[GGA-PBEsol] Ni₆Mn₅Fe (C2/m) (remark: doubtful): density = 8.824 g/cm³, mean distance to the nearest neighbour = 2.454 Å, lattice constant a = 8.585 Å, lattice constant b = 4.957 Å, lattice constant c = 7.359 Å, β of the conventional cell = 124.9 °
[HSE06] Zr8PdPt7Sn2Ge2Si4 (Cm): density = 9.528 g/cm³, mean distance to the nearest neighbour = 2.626 Å, lattice constant a = 15.11 Å, lattice constant b = 8.726 Å, lattice constant c = 8.726 Å, β of the conventional cell = 125.2 °
[r²SCAN] Sc₂Zn₃Ge (Fmmm): density = 5.805 g/cm³, mean distance to the nearest neighbour = 2.608 Å, lattice constant a = 6.518 Å, lattice constant b = 8.537 Å, lattice constant c = 14.75 Å, mean distance from Ge to its 3 nearest neighbours = 2.481 Å
[r2SCAN+rVV10] Pb₂CdO₂BrCl (P1̄): density = 7.209 g/cm³, mean distance to the nearest neighbour = 2.378 Å, lattice constant a = 6.459 Å, lattice constant b = 7.076 Å, lattice constant c = 7.683 Å, mean distance from Cl to its 2 nearest neighbours = 2.726 Å
[r2SCAN+D3(BJ)] Mo2NbVSe8 (Pmm2): density = 6.447 g/cm³, mean distance to the nearest neighbour = 2.522 Å, lattice constant a = 3.345 Å, lattice constant b = 12.79 Å, lattice constant c = 5.825 Å, mean distance from V to its 6 nearest neighbours = 2.497 Å
[r²SCAN] ordered Ta₀.₂₅Nb₀.₇₅Pt₃ (Fmm2): density = 18.60 g/cm³, mean distance to the nearest neighbour = 2.777 Å, lattice constant a = 9.177 Å, lattice constant b = 11.14 Å, lattice constant c = 9.785 Å, mean distance from Ta to its 12 nearest neighbours = 2.801 Å
[r²SCAN] ordered Mg₁.₅Zn₀.₂₅Cd₀.₂₅IrSi (Cm): density = 7.623 g/cm³, mean distance to the nearest neighbour = 2.577 Å, lattice constant a = 18.96 Å, lattice constant b = 4.157 Å, lattice constant c = 7.194 Å, β of the conventional cell = 112.2 °
[r²SCAN] Zr2Ti2MoC4 (Cm): density = 6.206 g/cm³, mean distance to the nearest neighbour = 2.122 Å, lattice constant a = 9.924 Å, lattice constant b = 4.585 Å, lattice constant c = 7.007 Å, β of the conventional cell = 134.9 °
[r²SCAN] ordered Hf₁.₅Zr₀.₅WSi₃C₆ (P31m): density = 7.176 g/cm³, mean distance to the nearest neighbour = 1.958 Å, lattice constant a = 5.642 Å, lattice constant c = 10.97 Å, mean distance from Zr to its 4 nearest neighbours = 2.198 Å, mean distance from W to its 4 nearest neighbours = 1.997 Å
[r²SCAN] AgInTeSe (I212121): density = 5.754 g/cm³, mean distance to the nearest neighbour = 2.683 Å, lattice constant a = 6.288 Å, lattice constant b = 6.395 Å, lattice constant c = 12.32 Å, mean distance from Te to its 4 nearest neighbours = 2.788 Å
[r²SCAN] CuCdHgAlSe₄ (I4̄): density = 5.942 g/cm³, mean distance to the nearest neighbour = 2.474 Å, lattice constant a = 5.899 Å, lattice constant c = 11.56 Å, mean distance from Hg to its 4 nearest neighbours = 2.697 Å, mean distance from Cd to its 4 nearest neighbours = 2.656 Å
[r2SCAN+rVV10] ordered In₀.₅Al₀.₅Se₀.₃₇₅S₀.₆₂₅ (Pm): density = 3.990 g/cm³, mean distance to the nearest neighbour = 2.412 Å, lattice constant a = 7.986 Å, lattice constant b = 3.763 Å, lattice constant c = 13.36 Å, β of the conventional cell = 90.02 °
[r²SCAN] ordered Ga₀.₂In₀.₈As₀.₃P₀.₁Sb₀.₆ (Pm): density = 5.478 g/cm³, mean distance to the nearest neighbour = 2.657 Å, lattice constant a = 7.656 Å, lattice constant b = 4.459 Å, lattice constant c = 18.32 Å, β of the conventional cell = 97.82 °
[HSE06] Zn₂Cr₃AlSe₈ (R3̄m): density = 5.337 g/cm³, mean distance to the nearest neighbour = 2.488 Å, lattice constant a = 7.471 Å, lattice constant c = 18.26 Å, mean distance from Zn to its 4 nearest neighbours = 2.468 Å
[GGA-PBEsol] ordered Mg₀.₂Zn₀.₈Se₀.₂Te₀.₅S₀.₃ (Pm): density = 4.912 g/cm³, mean distance to the nearest neighbour = 2.447 Å, lattice constant a = 7.117 Å, lattice constant b = 4.132 Å, lattice constant c = 16.98 Å, β of the conventional cell = 97.66 °
[r²SCAN] BaPdRhCd (Pmn2₁): density = 7.452 g/cm³, mean distance to the nearest neighbour = 2.773 Å, mean distance from Pd to its 10 nearest neighbours = 3.027 Å, mean distance from Rh to its 10 nearest neighbours = 3.037 Å
[r²SCAN] Sr₂Pd₂Au₂As₂BiSb (Imma): density = 8.921 g/cm³, mean distance to the nearest neighbour = 2.818 Å, lattice constant a = 6.649 Å, lattice constant b = 6.725 Å, lattice constant c = 21.02 Å, mean distance from Sb to its 5 nearest neighbours = 2.655 Å
[r²SCAN] Sr2As5P (Cm): density = 4.821 g/cm³, mean distance to the nearest neighbour = 2.563 Å, lattice constant a = 9.600 Å, lattice constant b = 7.665 Å, lattice constant c = 5.906 Å, β of the conventional cell = 113.0 °
[r2SCAN+D3(BJ)] ordered Zr₀.₅Hf₀.₅S₁.₅Te₀.₅ (Cm): density = 5.459 g/cm³, mean distance to the nearest neighbour = 2.592 Å, lattice constant a = 25.87 Å, lattice constant b = 3.720 Å, lattice constant c = 6.437 Å, β of the conventional cell = 104.3 °
[r²SCAN] La2Os4Ga3CuC2 (I4mm): density = 11.59 g/cm³, mean distance to the nearest neighbour = 2.320 Å, lattice constant a = 5.825 Å, lattice constant c = 11.28 Å, mean distance from Ga to its 5 nearest neighbours = 2.566 Å, mean distance from Cu to its 5 nearest neighbours = 2.594 Å
[GGA-PBEsol] ordered HgSe₀.₂₅S₀.₇₅ (Cm): density = 7.743 g/cm³, mean distance to the nearest neighbour = 2.555 Å, lattice constant a = 15.53 Å, lattice constant b = 4.202 Å, lattice constant c = 7.272 Å, β of the conventional cell = 117.9 °
[r2SCAN+D3(BJ)] SnTiPtSe₆ (P312): density = 6.412 g/cm³, mean distance to the nearest neighbour = 2.550 Å, lattice constant a = 6.394 Å, lattice constant c = 6.112 Å, mean distance from Pt to its 6 nearest neighbours = 2.525 Å, mean distance from Ti to its 6 nearest neighbours = 2.584 Å
[r²SCAN] Si5GeC2Sn2 (Cm): density = 4.282 g/cm³, mean distance to the nearest neighbour = 2.094 Å, lattice constant a = 12.34 Å, lattice constant b = 3.745 Å, lattice constant c = 9.092 Å, β of the conventional cell = 118.9 °
[GGA-PBEsol] BiAs₃Te₃ (Cm): density = 7.145 g/cm³, mean distance to the nearest neighbour = 2.838 Å, mean distance from Bi to its 3 nearest neighbours = 2.807 Å, mean distance from As to its 3 nearest neighbours = 2.829 Å